Relaxed structures from a DFT study of the ligand transfer F* + Al(C2H5)3 → C2H5* + AlF(C2H5)2, which hands C2H5 to a top Al atom (originally bonded to 5 F) on α-AlF3(01-12) at its fivefold site

They can include metastable forms and reference structures, such as a clean host or a free molecule. Learned potentials proposed many of the starting structures, and made any amorphous part.

A slab (Al49C6F144H15), relaxed in r2SCAN+rVV10 with the first 56 atoms held:
214
Lattice="13.872 0 0 0.5614 13.8607 0 0 0 27.5" pbc="T T F"
F 6.68 0.451 6
F 13.616 0.451 6.001
F 3.353 3.916 6
F 10.285 3.914 6.001
F 6.958 7.379 6.001
F 13.898 7.383 6
F 3.633 10.847 6
F 10.57 10.849 6
F 1.965 0.369 7.363
F 8.901 0.369 7.363
F 3.991 1.794 7.396
F 10.927 1.794 7.397
F 5.574 3.834 7.363
F 12.509 3.834 7.362
F 0.663 5.26 7.395
F 7.6 5.259 7.396
F 2.246 7.3 7.363
F 9.181 7.299 7.362
F 4.272 8.725 7.396
F 11.207 8.725 7.395
F 5.854 10.765 7.363
F 12.791 10.765 7.363
F 0.944 12.19 7.396
F 7.88 12.19 7.396
Al 0.153 0.141 7.579
Al 7.089 0.141 7.579
Al 3.762 3.606 7.579
Al 10.697 3.606 7.58
Al 0.434 7.072 7.579
Al 7.37 7.071 7.579
Al 4.042 10.536 7.579
Al 10.978 10.537 7.579
Al 3.605 0.18 7.966
Al 10.541 0.18 7.967
Al 0.277 3.646 7.966
Al 7.214 3.645 7.967
Al 3.886 7.111 7.966
Al 10.822 7.111 7.965
Al 0.559 10.576 7.966
Al 7.494 10.576 7.966
F 6.93 1.913 8.076
F 13.866 1.913 8.076
F 2.002 3.298 8.083
F 8.938 3.297 8.086
F 3.603 5.378 8.076
F 10.539 5.378 8.075
F 5.611 6.763 8.085
F 12.546 6.763 8.082
F 7.211 8.843 8.075
F 14.147 8.843 8.077
F 2.283 10.227 8.084
F 9.219 10.228 8.083
F 3.883 12.308 8.076
F 10.819 12.308 8.077
F 5.891 13.693 8.084
F 12.827 13.693 8.084
F 4.149 3.335 9.413
F 0.816 6.803 9.421
F 7.746 6.809 9.424
F 4.418 10.27 9.425
F 11.356 10.265 9.417
F 1.089 13.732 9.43
F 8.024 13.735 9.42
F 11.054 3.369 9.478
F 3.294 0.606 9.614
F 10.232 0.603 9.613
F 6.925 4.075 9.619
F 13.83 4.08 9.604
F 3.567 7.539 9.613
F 10.509 7.512 9.619
F 7.175 11 9.614
F 14.119 10.994 9.618
F 2.138 4.067 10.836
F 5.455 0.603 10.879
F 12.4 0.587 10.903
F 0.687 2.008 10.873
F 7.602 2.019 10.882
F 4.276 5.485 10.875
F 5.732 7.535 10.872
F 12.676 7.525 10.87
F 0.947 8.941 10.895
F 7.877 8.951 10.883
F 2.407 10.989 10.882
F 9.339 10.998 10.876
F 4.56 12.411 10.885
F 11.49 12.403 10.86
F 9.078 4.073 10.972
F 11.216 5.476 10.964
Al 7.208 0.28 11.136
Al 3.885 3.743 11.122
Al 0.55 7.201 11.135
Al 7.485 7.211 11.141
Al 4.159 10.673 11.14
Al 11.094 10.671 11.131
Al 0.278 0.271 11.155
Al 3.745 0.282 11.348
Al 10.675 0.27 11.342
Al 0.424 3.74 11.309
Al 10.83 3.734 11.264
Al 4.023 7.213 11.345
Al 7.627 10.68 11.35
Al 7.357 3.751 11.359
Al 10.957 7.209 11.356
Al 0.693 10.672 11.355
F 3.49 2.047 11.611
F 10.428 2.015 11.628
F 5.593 3.424 11.596
F 12.576 3.39 11.618
F 7.087 5.517 11.615
F 14.052 5.5 11.611
F 2.27 6.885 11.611
F 9.198 6.899 11.621
F 3.771 8.975 11.618
F 10.702 8.978 11.592
F 12.812 10.348 11.612
F 5.873 10.352 11.615
F 7.371 12.441 11.611
F 14.323 12.43 11.624
F 2.562 13.804 11.607
F 9.477 13.804 11.597
F 6.902 0.741 12.876
F 13.89 0.723 12.898
F 3.567 4.211 12.861
F 14.113 7.643 12.883
F 7.157 7.684 12.875
F 3.845 11.139 12.88
F 10.787 11.125 12.87
F 0.897 3.495 13.018
F 10.622 4.113 13.014
F 11.583 13.795 13.049
F 4.133 0.014 13.073
F 7.689 3.473 13.074
F 4.408 6.94 13.069
F 11.366 7.014 13.066
F 1.082 10.395 13.079
F 8.007 10.407 13.072
F 11.22 2.067 14.332
F 2.13 0.669 14.423
F 4.286 2.15 14.413
F 5.724 4.134 14.411
F 12.77 4.17 14.39
F 7.866 5.635 14.432
F 2.388 7.582 14.396
F 9.311 7.639 14.404
F 4.538 9.079 14.426
F 5.992 11.043 14.427
F 12.944 11.046 14.422
F 1.267 12.525 14.429
F 8.143 12.543 14.401
Al 7.297 0.421 14.527
F 9.037 0.636 14.479
Al 4.002 3.886 14.5
F 0.978 5.617 14.547
Al 0.646 7.367 14.533
Al 7.579 7.365 14.521
F 11.496 9.089 14.45
Al 4.253 10.818 14.528
Al 11.194 10.817 14.521
Al 0.391 0.396 14.578
Al 0.593 3.848 14.777
Al 10.985 3.813 14.836
Al 3.885 0.403 14.909
Al 10.821 0.391 14.864
Al 7.492 3.869 14.907
Al 4.152 7.332 14.903
Al 11.071 7.335 14.894
Al 0.832 10.802 14.916
Al 7.763 10.802 14.911
F 12.609 0.034 15
F 0.207 2.101 15.05
F 9.223 3.513 15.048
F 10.719 5.601 15.022
F 5.671 0.074 15.103
F 7.129 2.059 15.133
F 2.365 3.537 15.073
F 3.831 5.524 15.118
F 5.946 7.033 15.102
F 12.902 7.02 15.112
F 0.521 9.001 15.147
F 7.428 9.009 15.14
F 2.633 10.479 15.114
F 9.559 10.484 15.088
F 11.051 12.448 15.13
F 4.116 12.466 15.136
F 10.641 0.742 16.492
F 3.596 0.832 16.496
F 0.437 4.113 16.528
F 7.169 4.278 16.493
F 3.828 7.719 16.489
F 10.806 7.73 16.496
F 0.541 11.211 16.505
F 7.477 11.236 16.492
H 1.046 0.578 16.694
H 12.073 2.648 16.723
C 11.497 3.592 16.794
H 12.082 4.519 16.875
H 13.233 0.113 17.193
C 0.347 0.416 17.541
H 9.78 2.635 17.688
H 9.708 4.393 17.707
C 10.372 3.536 17.83
H 13.775 6.533 17.905
Al 13.423 3.435 17.983
H 1.337 13.418 18.06
H 12.075 6.307 18.295
C 0.284 1.668 18.422
C 13.084 6.259 18.71
H 1.298 1.9 18.778
H 10.718 3.546 18.869
H 13.616 1.386 19.337
C 13.417 4.877 19.29
H 13.153 7.05 19.46
H 0.542 4.9 19.75
H 12.736 4.649 20.117

A slab (Al49C6F144H15), relaxed in r2SCAN+rVV10 with the first 56 atoms held:
214
Lattice="13.872 0 0 0.5614 13.8607 0 0 0 27.5" pbc="T T F"
F 6.68 0.451 6
F 13.616 0.451 6.001
F 3.353 3.916 6
F 10.285 3.914 6.001
F 6.958 7.379 6.001
F 13.898 7.383 6
F 3.633 10.847 6
F 10.57 10.849 6
F 1.965 0.369 7.363
F 8.901 0.369 7.363
F 3.991 1.794 7.396
F 10.927 1.794 7.397
F 5.574 3.834 7.363
F 12.509 3.834 7.362
F 0.663 5.26 7.395
F 7.6 5.259 7.396
F 2.246 7.3 7.363
F 9.181 7.299 7.362
F 4.272 8.725 7.396
F 11.207 8.725 7.395
F 5.854 10.765 7.363
F 12.791 10.765 7.363
F 0.944 12.19 7.396
F 7.88 12.19 7.396
Al 0.153 0.141 7.579
Al 7.089 0.141 7.579
Al 3.762 3.606 7.579
Al 10.697 3.606 7.58
Al 0.434 7.072 7.579
Al 7.37 7.071 7.579
Al 4.042 10.536 7.579
Al 10.978 10.537 7.579
Al 3.605 0.18 7.966
Al 10.541 0.18 7.967
Al 0.277 3.646 7.966
Al 7.214 3.645 7.967
Al 3.886 7.111 7.966
Al 10.822 7.111 7.965
Al 0.559 10.576 7.966
Al 7.494 10.576 7.966
F 6.93 1.913 8.076
F 13.866 1.913 8.076
F 2.002 3.298 8.083
F 8.938 3.297 8.086
F 3.603 5.378 8.076
F 10.539 5.378 8.075
F 5.611 6.763 8.085
F 12.546 6.763 8.082
F 7.211 8.843 8.075
F 14.147 8.843 8.077
F 2.283 10.227 8.084
F 9.219 10.228 8.083
F 3.883 12.308 8.076
F 10.819 12.308 8.077
F 5.891 13.693 8.084
F 12.827 13.693 8.084
F 4.147 3.336 9.415
F 0.815 6.801 9.422
F 7.746 6.809 9.424
F 4.418 10.27 9.424
F 11.356 10.269 9.417
F 1.097 13.726 9.419
F 8.025 13.735 9.423
F 11.055 3.368 9.476
F 3.292 0.605 9.615
F 10.229 0.596 9.616
F 6.925 4.073 9.619
F 13.835 4.081 9.606
F 3.568 7.538 9.614
F 10.507 7.515 9.616
F 7.176 11.001 9.614
F 14.117 10.996 9.617
F 2.138 4.066 10.847
F 5.455 0.601 10.881
F 12.398 0.585 10.877
F 0.689 2.008 10.86
F 7.605 2.018 10.883
F 4.276 5.485 10.878
F 5.731 7.536 10.871
F 12.677 7.524 10.868
F 0.945 8.94 10.891
F 7.877 8.953 10.883
F 2.406 10.989 10.88
F 9.339 11.002 10.875
F 4.553 12.413 10.884
F 11.494 12.404 10.87
F 9.078 4.07 10.971
F 11.215 5.476 10.963
Al 0.275 0.273 11.132
Al 7.211 0.281 11.14
Al 3.885 3.743 11.126
Al 0.55 7.199 11.137
Al 7.484 7.211 11.142
Al 4.158 10.673 11.14
Al 11.092 10.673 11.132
Al 3.744 0.283 11.349
Al 0.426 3.738 11.317
Al 10.831 3.733 11.26
Al 4.023 7.214 11.347
Al 7.628 10.681 11.35
Al 10.68 0.27 11.352
Al 7.357 3.751 11.359
Al 10.956 7.212 11.35
Al 0.692 10.671 11.351
F 3.49 2.047 11.612
F 10.433 2.012 11.63
F 5.593 3.423 11.596
F 12.577 3.387 11.614
F 7.087 5.518 11.613
F 14.054 5.497 11.619
F 2.271 6.885 11.61
F 9.197 6.901 11.619
F 3.771 8.975 11.618
F 10.7 8.982 11.586
F 5.873 10.355 11.614
F 12.811 10.35 11.611
F 7.373 12.442 11.613
F 14.324 12.435 11.619
F 2.552 13.815 11.613
F 9.484 13.804 11.611
F 6.902 0.743 12.877
F 13.845 0.751 12.868
F 3.567 4.21 12.866
F 14.121 7.641 12.885
F 7.153 7.684 12.875
F 3.845 11.14 12.878
F 10.785 11.13 12.873
F 0.888 3.47 13.032
F 10.627 4.103 13.009
F 4.128 0.011 13.072
F 7.684 3.476 13.074
F 4.407 6.941 13.072
F 11.367 7.033 13.056
F 1.081 10.386 13.071
F 8.011 10.407 13.071
F 11.627 13.808 13.064
F 2.118 0.64 14.422
F 4.275 2.148 14.406
F 11.239 2.072 14.358
F 5.722 4.127 14.419
F 12.773 4.141 14.401
F 7.863 5.639 14.432
F 2.385 7.574 14.404
F 9.305 7.654 14.395
F 4.536 9.079 14.427
F 5.994 11.042 14.419
F 12.945 11.046 14.408
F 1.242 12.527 14.38
F 8.144 12.544 14.402
Al 0.38 0.395 14.508
Al 7.306 0.423 14.528
F 9.049 0.631 14.46
Al 4 3.885 14.506
F 0.971 5.605 14.544
Al 0.643 7.356 14.54
Al 7.575 7.368 14.521
F 11.491 9.098 14.46
Al 4.255 10.818 14.526
Al 11.195 10.827 14.524
Al 0.593 3.832 14.803
Al 10.975 3.827 14.835
Al 3.886 0.399 14.911
Al 10.834 0.403 14.894
Al 7.491 3.869 14.908
Al 4.15 7.332 14.908
Al 11.064 7.343 14.88
Al 0.83 10.796 14.903
Al 7.762 10.805 14.91
F 9.219 3.509 15.036
F 10.698 5.614 14.971
F 5.674 0.079 15.1
F 12.648 0.063 15.104
F 0.255 2.062 15.108
F 7.136 2.058 15.135
F 2.366 3.54 15.087
F 3.833 5.524 15.123
F 5.944 7.036 15.107
F 12.889 7.015 15.089
F 0.516 8.998 15.145
F 7.426 9.012 15.14
F 2.63 10.485 15.099
F 9.561 10.5 15.093
F 4.122 12.463 15.137
F 11.075 12.459 15.14
F 3.58 0.839 16.489
F 10.591 0.772 16.505
F 0.422 4.127 16.54
F 7.175 4.28 16.494
F 3.828 7.724 16.494
F 10.806 7.707 16.49
F 0.553 11.233 16.484
F 7.475 11.234 16.492
H 12.093 2.779 16.747
C 11.468 3.686 16.794
H 12.013 4.643 16.847
H 9.762 2.697 17.673
H 12.845 6.819 17.686
C 10.36 3.589 17.845
H 9.702 4.456 17.78
H 0.725 6.536 17.757
H 0.82 1.568 17.925
Al 13.339 3.686 18.055
H 13.021 1.161 18.242
C 13.679 6.595 18.355
C 13.821 1.853 18.534
H 10.722 3.54 18.88
H 13.793 7.461 19.011
C 13.441 5.298 19.147
H 12.533 5.406 19.75
H 0.375 5.159 19.878
C 0.29 1.649 20.019
H 0.583 0.619 20.232
H 1.114 2.292 20.334
H 13.31 1.883 20.661

A slab (Al49C6F144H15), relaxed in r2SCAN+rVV10 with the first 56 atoms held:
214
Lattice="13.872 0 0 0.5614 13.8607 0 0 0 27.5" pbc="T T F"
F 6.68 0.451 6
F 13.616 0.451 6.001
F 3.353 3.916 6
F 10.285 3.914 6.001
F 6.958 7.379 6.001
F 13.898 7.383 6
F 3.633 10.847 6
F 10.57 10.849 6
F 1.965 0.369 7.363
F 8.901 0.369 7.363
F 3.991 1.794 7.396
F 10.927 1.794 7.397
F 5.574 3.834 7.363
F 12.509 3.834 7.362
F 0.663 5.26 7.395
F 7.6 5.259 7.396
F 2.246 7.3 7.363
F 9.181 7.299 7.362
F 4.272 8.725 7.396
F 11.207 8.725 7.395
F 5.854 10.765 7.363
F 12.791 10.765 7.363
F 0.944 12.19 7.396
F 7.88 12.19 7.396
Al 0.153 0.141 7.579
Al 7.089 0.141 7.579
Al 3.762 3.606 7.579
Al 10.697 3.606 7.58
Al 0.434 7.072 7.579
Al 7.37 7.071 7.579
Al 4.042 10.536 7.579
Al 10.978 10.537 7.579
Al 3.605 0.18 7.966
Al 10.541 0.18 7.967
Al 0.277 3.646 7.966
Al 7.214 3.645 7.967
Al 3.886 7.111 7.966
Al 10.822 7.111 7.965
Al 0.559 10.576 7.966
Al 7.494 10.576 7.966
F 6.93 1.913 8.076
F 13.866 1.913 8.076
F 2.002 3.298 8.083
F 8.938 3.297 8.086
F 3.603 5.378 8.076
F 10.539 5.378 8.075
F 5.611 6.763 8.085
F 12.546 6.763 8.082
F 7.211 8.843 8.075
F 14.147 8.843 8.077
F 2.283 10.227 8.084
F 9.219 10.228 8.083
F 3.883 12.308 8.076
F 10.819 12.308 8.077
F 5.891 13.693 8.084
F 12.827 13.693 8.084
F 4.146 3.337 9.415
F 0.816 6.8 9.421
F 7.746 6.81 9.425
F 4.418 10.27 9.424
F 11.356 10.268 9.417
F 1.097 13.726 9.419
F 8.025 13.735 9.423
F 11.055 3.368 9.477
F 3.29 0.605 9.615
F 10.228 0.595 9.616
F 6.925 4.074 9.619
F 13.835 4.08 9.607
F 3.568 7.539 9.614
F 10.509 7.511 9.618
F 7.175 11.001 9.614
F 14.116 10.998 9.616
F 2.138 4.067 10.847
F 5.454 0.601 10.88
F 12.398 0.584 10.875
F 0.689 2.009 10.861
F 7.604 2.018 10.881
F 4.275 5.486 10.878
F 5.732 7.536 10.874
F 12.676 7.523 10.867
F 0.945 8.941 10.888
F 7.877 8.952 10.882
F 2.406 10.99 10.876
F 9.339 11.001 10.875
F 4.552 12.414 10.883
F 11.492 12.402 10.87
F 9.078 4.069 10.971
F 11.217 5.475 10.969
Al 0.274 0.274 11.131
Al 7.21 0.281 11.139
Al 3.885 3.744 11.127
Al 0.55 7.2 11.134
Al 7.486 7.211 11.142
Al 4.158 10.674 11.139
Al 11.092 10.671 11.132
Al 3.743 0.283 11.349
Al 0.426 3.739 11.319
Al 10.831 3.731 11.26
Al 4.023 7.215 11.346
Al 0.692 10.672 11.349
Al 7.627 10.68 11.349
Al 10.679 0.268 11.351
Al 7.356 3.751 11.358
Al 10.957 7.211 11.356
F 3.49 2.047 11.612
F 10.434 2.01 11.629
F 5.592 3.424 11.596
F 12.578 3.386 11.615
F 7.088 5.518 11.613
F 14.054 5.498 11.619
F 2.27 6.887 11.61
F 9.199 6.9 11.623
F 3.77 8.976 11.617
F 10.7 8.981 11.587
F 12.812 10.349 11.609
F 5.872 10.356 11.613
F 7.373 12.442 11.612
F 14.324 12.436 11.618
F 2.551 13.815 11.613
F 9.483 13.804 11.61
F 6.899 0.743 12.875
F 13.842 0.755 12.867
F 3.565 4.211 12.867
F 14.113 7.644 12.88
F 7.16 7.685 12.876
F 3.843 11.141 12.877
F 10.784 11.121 12.875
F 0.888 3.473 13.035
F 10.625 4.098 13.007
F 4.127 0.011 13.072
F 7.681 3.474 13.072
F 4.409 6.944 13.07
F 11.372 7.039 13.065
F 1.085 10.388 13.067
F 8.01 10.407 13.07
F 11.628 13.801 13.062
F 11.238 2.065 14.347
F 2.116 0.642 14.421
F 9.047 0.628 14.449
F 4.269 2.149 14.403
F 5.719 4.125 14.42
F 12.772 4.14 14.401
F 7.862 5.637 14.429
F 2.387 7.579 14.396
F 9.31 7.649 14.419
F 4.535 9.082 14.428
F 5.992 11.044 14.413
F 12.944 11.042 14.395
F 1.239 12.532 14.374
F 8.143 12.545 14.4
Al 0.378 0.401 14.506
Al 7.304 0.423 14.525
Al 3.996 3.886 14.507
F 0.974 5.609 14.536
Al 0.647 7.361 14.53
Al 7.578 7.367 14.524
F 11.492 9.094 14.488
Al 4.253 10.82 14.525
Al 11.194 10.823 14.527
Al 0.592 3.838 14.81
Al 10.973 3.815 14.83
Al 3.885 0.4 14.91
Al 10.831 0.399 14.888
Al 7.489 3.868 14.907
Al 4.152 7.333 14.905
Al 11.072 7.334 14.899
Al 0.828 10.802 14.897
Al 7.759 10.806 14.908
F 9.215 3.504 15.03
F 10.706 5.604 14.97
F 5.673 0.079 15.097
F 12.648 0.068 15.107
F 0.257 2.069 15.11
F 7.135 2.057 15.136
F 2.364 3.546 15.097
F 3.833 5.527 15.119
F 5.945 7.038 15.104
F 12.905 7.013 15.114
F 0.519 9.002 15.138
F 7.425 9.014 15.138
F 2.627 10.491 15.1
F 9.558 10.502 15.093
F 4.121 12.465 15.137
F 11.078 12.456 15.139
F 3.583 0.84 16.488
F 10.575 0.77 16.497
F 0.412 4.158 16.548
F 7.175 4.282 16.493
F 3.825 7.723 16.49
F 10.823 7.674 16.514
F 0.538 11.242 16.475
F 7.464 11.239 16.487
H 12.075 2.755 16.774
C 11.455 3.667 16.787
H 12.005 4.621 16.819
H 0.266 1.368 17.747
H 9.734 2.731 17.695
H 9.693 4.493 17.734
C 10.341 3.623 17.836
Al 13.307 3.75 18.066
C 13.801 1.946 18.618
H 11.813 1.031 18.708
H 12.61 6.11 18.753
H 10.699 3.609 18.872
H 0.418 5.806 19.101
C 13.29 5.356 19.169
C 12.69 1.169 19.345
H 0.816 2.012 19.261
H 13.025 0.177 19.653
H 12.36 1.692 20.247
C 12.952 5.107 20.648
H 11.933 4.736 20.772
H 13.619 4.366 21.095
H 13.036 6.018 21.245

A slab (Al48C2F143H5), relaxed in r2SCAN+rVV10 with the first 56 atoms held:
198
Lattice="13.872 0 0 0.5614 13.8607 0 0 0 27.5" pbc="T T F"
F 6.68 0.451 6
F 13.616 0.451 6.001
F 3.353 3.916 6
F 10.285 3.914 6.001
F 6.958 7.379 6.001
F 13.898 7.383 6
F 3.633 10.847 6
F 10.57 10.849 6
F 1.965 0.369 7.363
F 8.901 0.369 7.363
F 3.991 1.794 7.396
F 10.927 1.794 7.397
F 5.574 3.834 7.363
F 12.509 3.834 7.362
F 0.663 5.26 7.395
F 7.6 5.259 7.396
F 2.246 7.3 7.363
F 9.181 7.299 7.362
F 4.272 8.725 7.396
F 11.207 8.725 7.395
F 5.854 10.765 7.363
F 12.791 10.765 7.363
F 0.944 12.19 7.396
F 7.88 12.19 7.396
Al 0.153 0.141 7.579
Al 7.089 0.141 7.579
Al 3.762 3.606 7.579
Al 10.697 3.606 7.58
Al 0.434 7.072 7.579
Al 7.37 7.071 7.579
Al 4.042 10.536 7.579
Al 10.978 10.537 7.579
Al 3.605 0.18 7.966
Al 10.541 0.18 7.967
Al 0.277 3.646 7.966
Al 7.214 3.645 7.967
Al 3.886 7.111 7.966
Al 10.822 7.111 7.965
Al 0.559 10.576 7.966
Al 7.494 10.576 7.966
F 6.93 1.913 8.076
F 13.866 1.913 8.076
F 2.002 3.298 8.083
F 8.938 3.297 8.086
F 3.603 5.378 8.076
F 10.539 5.378 8.075
F 5.611 6.763 8.085
F 12.546 6.763 8.082
F 7.211 8.843 8.075
F 14.147 8.843 8.077
F 2.283 10.227 8.084
F 9.219 10.228 8.083
F 3.883 12.308 8.076
F 10.819 12.308 8.077
F 5.891 13.693 8.084
F 12.827 13.693 8.084
F 4.138 3.337 9.414
F 11.061 3.354 9.446
F 0.812 6.805 9.422
F 7.753 6.805 9.426
F 4.422 10.268 9.424
F 11.36 10.266 9.425
F 1.091 13.732 9.422
F 8.027 13.725 9.42
F 3.292 0.599 9.615
F 10.231 0.607 9.617
F 6.902 4.078 9.61
F 13.828 4.077 9.61
F 3.583 7.536 9.617
F 10.522 7.524 9.624
F 7.186 10.992 9.617
F 14.121 11 9.616
F 2.126 4.067 10.844
F 5.455 0.588 10.881
F 12.393 0.6 10.88
F 0.668 2.014 10.868
F 7.594 2.007 10.858
F 9.062 4.064 10.906
F 4.278 5.481 10.879
F 11.218 5.48 10.91
F 5.75 7.532 10.89
F 12.676 7.523 10.907
F 0.953 8.948 10.871
F 7.893 8.938 10.887
F 2.416 10.991 10.887
F 9.353 10.983 10.877
F 4.558 12.408 10.886
F 11.498 12.415 10.881
Al 0.271 0.278 11.138
Al 7.21 0.27 11.135
Al 3.87 3.741 11.129
Al 0.564 7.207 11.136
Al 7.498 7.198 11.145
Al 4.169 10.668 11.141
Al 11.104 10.673 11.14
Al 10.814 3.746 11.189
Al 0.415 3.745 11.337
Al 7.34 3.736 11.335
Al 3.74 0.278 11.352
Al 10.681 0.286 11.358
Al 4.036 7.207 11.354
Al 10.966 7.2 11.37
Al 0.701 10.676 11.352
Al 7.64 10.668 11.351
F 3.484 2.041 11.607
F 10.425 2.045 11.634
F 5.582 3.416 11.584
F 12.54 3.415 11.609
F 7.099 5.504 11.611
F 14.049 5.512 11.613
F 2.282 6.887 11.612
F 9.215 6.882 11.623
F 3.782 8.969 11.619
F 10.72 8.966 11.627
F 5.888 10.344 11.612
F 12.819 10.35 11.614
F 7.39 12.429 11.612
F 14.319 12.438 11.613
F 2.549 13.813 11.609
F 9.489 13.813 11.608
F 6.905 0.717 12.872
F 13.841 0.741 12.874
F 3.543 4.201 12.862
F 10.517 4.224 12.935
F 7.228 7.662 12.893
F 14.142 7.697 12.865
F 3.875 11.127 12.879
F 10.8 11.166 12.868
F 7.686 3.421 13.034
F 0.854 3.468 13.037
F 4.118 0.012 13.073
F 11.069 0.033 13.08
F 4.448 6.93 13.069
F 11.326 6.882 13.122
F 1.084 10.405 13.073
F 8.039 10.395 13.07
F 5.687 4.082 14.335
F 12.69 4.143 14.261
F 11.479 9.09 14.271
F 2.11 0.626 14.445
F 9.045 0.636 14.438
F 4.235 2.135 14.44
F 0.975 5.635 14.388
F 7.83 5.562 14.361
F 2.445 7.589 14.379
F 4.582 9.063 14.421
F 6.032 11.01 14.431
F 1.212 12.541 14.402
F 8.169 12.517 14.428
Al 0.366 0.423 14.528
Al 7.305 0.391 14.524
F 11.218 2.165 14.483
Al 3.953 3.875 14.513
Al 7.609 7.293 14.54
Al 0.715 7.368 14.499
Al 4.288 10.798 14.526
Al 11.213 10.83 14.514
F 12.955 11.015 14.469
Al 10.912 3.922 14.636
F 9.381 7.408 14.551
Al 3.877 0.383 14.924
Al 10.816 0.428 14.932
Al 7.437 3.817 14.862
Al 0.521 3.882 14.851
Al 4.189 7.318 14.912
Al 11.167 7.403 14.92
Al 0.862 10.802 14.923
Al 7.796 10.768 14.915
F 9.194 3.487 14.989
F 12.944 7.068 15.047
F 5.674 0.05 15.083
F 12.62 0.095 15.114
F 7.117 2.027 15.118
F 0.231 2.08 15.1
F 2.327 3.575 15.096
F 3.86 5.524 15.121
F 5.983 7.014 15.126
F 0.573 8.996 15.143
F 7.534 8.953 15.114
F 2.658 10.475 15.082
F 9.601 10.472 15.096
F 4.144 12.44 15.124
F 11.078 12.47 15.118
C 10.995 5.156 16.183
F 7.07 4.241 16.432
F 0.195 4.314 16.429
H 11.807 5.856 16.39
F 3.607 0.779 16.514
F 10.518 0.791 16.527
F 3.865 7.735 16.488
F 10.968 8.011 16.459
F 0.601 11.221 16.509
F 7.503 11.157 16.502
H 11.565 4.293 16.612
H 9.107 6.134 16.769
C 9.824 5.4 17.144
H 9.262 4.491 17.337
H 10.185 5.791 18.094
